According to r²SCAN, a neutral Cu vacancy (V(Cu)) (site 1 of 2) in Cu2InAlS2Se2 (C2) (periodic cell with 32 atoms) has an average nearest-neighbor outward relaxation at the defect site of -0.054 Å and a largest displacement of a host atom of 0.107 Å.
At the GGA-PBEsol level, a neutral O vacancy (Vac(O)) (next to 1 Ni and 2 Te) in NiTe2V2O10 (P-1) (periodic cell with 30 atoms) shows an average nearest-neighbor outward relaxation at the defect site of 0.007 Å and a largest displacement of a host atom of 0.313 Å.
At the r²SCAN level, a neutral Pt antisite on the Hf site (Pt(Hf)) in CrB-type HfPt (periodic cell with 24 atoms) shows an average nearest-neighbor outward relaxation at the defect site of 0.021 Å and a largest displacement of a host atom of 0.155 Å.
According to GGA-PBEsol, a neutral vanadium antisite on the In site in V2Ru3In (P4/mmm) (periodic cell with 24 atoms) has an average nearest-neighbor outward relaxation at the defect site of -0.044 Å and a largest displacement of a host atom of 0.082 Å.
At the GGA-PBEsol level, a neutral Fe vacancy (V(Fe)) (site 1 of 2) in YFe6Ga6 (Immm) (periodic cell with 26 atoms) shows an average nearest-neighbor outward relaxation at the defect site of -0.009 Å and a largest displacement of a host atom of 0.052 Å.
According to r²SCAN, a neutral Sc vacancy (V(Sc)) in MgScNb2N4 (P2/m) (periodic cell with 32 atoms) has an average nearest-neighbor outward relaxation at the defect site of 0.099 Å and a largest displacement of a host atom of 0.155 Å.
According to HSE, a neutral Y antisite on the In site (Y(In)) (site 1 of 3) in Y2Sc3In3N8 (P-4m2) (periodic cell with 32 atoms) has an average nearest-neighbor outward relaxation at the defect site of 0.006 Å and a largest displacement of a host atom of 0.033 Å.
At the r²SCAN level, a neutral La vacancy (V(La)) in LaZnSi (P6_3/mmc) (periodic cell with 24 atoms) shows an average nearest-neighbor outward relaxation at the defect site of 0.018 Å and a largest displacement of a host atom of 0.098 Å.
At the r²SCAN+D3(BJ) level, a neutral Se vacancy (V(Se)) (site 1 of 4) in Hf3Se4Te2 (P3m1) (periodic cell with 36 atoms) shows an average nearest-neighbor outward relaxation at the defect site of 0.014 Å and a largest displacement of a host atom of 0.030 Å.
At the r²SCAN level, a neutral Ag antisite on the Al site (Ag(Al)) (next to 3 Ag and 9 Al) in Ag3Al5 (P2/m) (periodic cell with 32 atoms) shows an average nearest-neighbor outward relaxation at the defect site of 0.017 Å and a largest displacement of a host atom of 0.046 Å.
According to GGA-PBEsol, a neutral S vacancy (V(S)) (site 1 of 4) in Cd4SnS4Se (Cm) (periodic cell with 30 atoms) has an average nearest-neighbor outward relaxation at the defect site of -0.185 Å and a largest displacement of a host atom of 0.609 Å.
At the r²SCAN level, a neutral In vacancy (14-fold site) in Rh5AuIn4 (P4/mmm) (40-atom cell) shows an average nearest-neighbor outward relaxation at the defect site of -0.070 Å and a largest displacement of a host atom of 0.237 Å.
According to r²SCAN, a neutral vanadium antisite on the Mo site in V5Mo (P-3m1) (periodic cell with 36 atoms) has an average nearest-neighbor outward relaxation at the defect site of -0.011 Å and a largest displacement of a host atom of 0.048 Å.
At the r²SCAN level, a neutral Sr vacancy (V(Sr)) in SrPdZnGa (R3m) (periodic cell with 32 atoms) shows an average nearest-neighbor outward relaxation at the defect site of -0.059 Å and a largest displacement of a host atom of 1.013 Å.
According to GGA-PBEsol, a neutral C antisite on the B site (C(B)) in PuB2C (R-3m) (periodic cell with 24 atoms) (remark: doubtful: the result may have an error that comes from the set-up or the analysis) has an average nearest-neighbor outward relaxation at the defect site of -0.114 Å.
According to r²SCAN, a neutral Sr antisite on the Ca site (Sr(Ca)) in SrCaTi2O6 (I-42m) (periodic cell with 40 atoms) has an average nearest-neighbor outward relaxation at the defect site of 0.066 Å and a largest displacement of a host atom of 0.102 Å.